Within DD-RSH-CAM, an O vacancy defect in rutile TiO2 (remark: further charges may be stable) is found to have a transition level below conduction band (+2/+1) of 0.66 eV.
A native Ti interstitial in SrTiO3 in R-3c was studied in r²SCAN with HSE06 band edges (remark: further charges may be stable; By its imaginary polar vibration the perfect crystal would distort at 0 K, and these numbers are for the undistorted form), where its transition level below conduction band (+4/+3) equals 0.64 eV.
Within r²SCAN with HSE06 band edges, Cr on Zn's site in BaZn2(AsO4)2 in P21/c (site 4e at 0.08 0.69 0.06) (remark: further charges may be stable) is found to have a transition level below conduction band (0/-1) of 0.99 eV.
Within r²SCAN with HSE06 band edges, a Co atom occupying a Zn lattice site in BaZnAsF in P4/nmm is found to have a transition level below conduction band (0/-1) of 0.05 eV.
A C atom occupying an O lattice site in BaTiO3 in C222_1 (8c (0.0, 0.16, 0.92)) was studied in r²SCAN with HSE06 band edges, where its transition level below conduction band (+4/+2) equals 1.15 eV.
Within r²SCAN with HSE06 band edges, antisite Zr on the Mg sublattice in Mg6ZrO8 in Fm-3m (remark: The perfect crystal gains by a distortion that a defect or a carrier set off in another calculation, so it is probably unstable at 0 K, and these numbers are for the undistorted form) is found to have a transition level below conduction band (-1/-2) of 0.03 eV.
A Fe atom occupying an In lattice site in orthorhombic perovskite PrInO3 was studied in r²SCAN with HSE06 band edges (remark: 4f levels left out), where its transition level below conduction band (0/-1) equals 0.70 eV.
A S atom occupying a N lattice site in C14H10Br2Cu2N4 in C2/c (crystallographic site 8f, atomic coordinates (0.07, 0.27, 0.09)) was studied in r²SCAN+rVV10 with HSE06 band edges (remark: further charges may be stable), where its transition level below conduction band (0/-1) equals 0.13 eV.
A Fe atom occupying an Al lattice site in Bi2Al4O9 in Pbam (4e site (0, 0, 0.26)) was studied in r²SCAN with HSE06 band edges, where its transition level below conduction band (0/-1) equals 0.43 eV.
Within DD-RSH-CAM, an O vacancy defect in ordered Hf0.5Ti0.5O2 in P-1 (Wyckoff site 2i, x = 0.29, y = 0.04, z = 0.38) (remark: further charges may be stable) is found to have a transition level below conduction band (+1/0) of 1.58 eV.
Within r²SCAN with HSE06 band edges, antisite Ta on the In sublattice in Ba2InTaO6 in Fm-3m (remark: further charges may be stable) is found to have a transition level below conduction band (-3/-4) of 0.34 eV.
A Te atom occupying a Sb lattice site in kermesite (Sb2OS2) (Wyckoff site 2i, x = 0.04, y = 0.67, z = 0.13) was studied in r²SCAN+rVV10 with HSE06 band edges (remark: further charges may be stable), where its transition level below conduction band (+1/0) equals 0.14 eV.
Within r²SCAN with HSE06 band edges, an O vacancy defect in CuNbO3 in P2_1/c (4e site (0.25, 0.62, 0.01)) (remark: further charges may be stable) is found to have a transition level below conduction band (+2/0) of 0.43 eV.
A zirconium–oxygen divacancy in m-ZrO2 was studied in HSE06, where its transition level below conduction band (-2/-3) equals 0.30 eV.
Within r²SCAN with HSE06 band edges, a vanadium atom occupying a Rh lattice site in Sr2RhTaO6 in I4/m is found to have a transition level below conduction band (0/-1) of 0.37 eV.
Within r²SCAN with HSE06 band edges, antisite Ta on the Lu sublattice in LuTaO4 in I4_1/a (remark: further charges may be stable) is found to have a transition level below conduction band (+2/+1) of 1.56 eV.
A native Zn interstitial in ZnRh2O4 in Fd-3m was studied in r²SCAN with HSE06 band edges, where its transition level below conduction band (-1/-2) equals 0.02 eV.
A native Ba interstitial in Ba3Nb2O2(PO4)4 in P-1 was studied in r²SCAN with HSE06 band edges (remark: further charges may be stable), where its transition level below conduction band (+2/+1) equals 0.96 eV.
Within r²SCAN with HSE06 band edges, a native Sn interstitial in cubic BaSnO3 in Pm-3m (remark: further charges may be stable) is found to have a transition level below conduction band (+4/+3) of 0.86 eV and a transition level above valence band (+2/+1) of 2.48 eV.
A Fe atom occupying a Hf lattice site in β-HfMo2O8 was studied in r²SCAN with HSE06 band edges, where its transition level below conduction band (-1/-2) equals 0.57 eV.
Within r²SCAN with HSE06 band edges, a Cl atom occupying an O lattice site in Li3NbO4 in I-43m (Wyckoff site 24g, x = 0.12, y = 0.12, z = 0.64) is found to have a transition level below conduction band (+1/0) of 0.93 eV and a transition level below conduction band (0/-1) of 0.62 eV.
Antisite Ti on the Ca sublattice in Ca2Ti3O8 in C2/m was studied in DD-RSH-CAM (remark: further charges may be stable), where its transition level below conduction band (+2/+1) equals 1.08 eV.
A Cl atom occupying a S lattice site in InSbS in C2/m was studied in DD-RSH-CAM (remark: further charges may be stable), where its transition level below conduction band (+1/-1) equals 0.32 eV.
Within r²SCAN with HSE06 band edges, a Ta atom occupying a Hf lattice site in OI-HfO2 is found to have a transition level below conduction band (0/-1) of 0.83 eV.
An O vacancy defect in NASICON-type SrZr4(PO4)6 (crystallographic site 18f, atomic coordinates (0.0, 0.18, 0.09)) was studied in DD-RSH-CAM, where its transition level below conduction band (-1/-2) equals 0.50 eV.
Antisite Sc on the Y sublattice in Y3ScO6 in Ia-3 was studied in r²SCAN with HSE06 band edges, where its transition level below conduction band (0/-1) equals 0.28 eV.
Within DD-RSH-CAM, a native Ge interstitial in Sr5Ge2N6 in C2/c is found to have a transition level below conduction band (0/-1) of 0.64 eV.
A vanadium atom occupying a Ta lattice site in AgTaO3 in R-3c was studied in r²SCAN with HSE06 band edges (remark: further charges may be stable), where its transition level below conduction band (-2/-3) equals 0.34 eV.
Within r²SCAN with HSE06 band edges, a native N interstitial in Zn2TaN3 in Cmc2_1 is found to have a transition level below conduction band (-1/-3) of 0.18 eV.
Within HSE06, Sr on Rb's site in Rb2WO4 in C2/m (site 4i at 0.34 0 0.26) is found to have a transition level below conduction band (0/-1) of 0.01 eV.
Within r²SCAN+rVV10 with HSE06 band edges, a Cu interstitial defect in ZnBr2 in I4_1/acd is found to have a transition level below conduction band (+1/-1) of 1.13 eV.
Within r²SCAN with HSE06 band edges, a Co atom occupying an Y lattice site in YVO4 in Cmcm is found to have a transition level below conduction band (-1/-2) of 0.22 eV.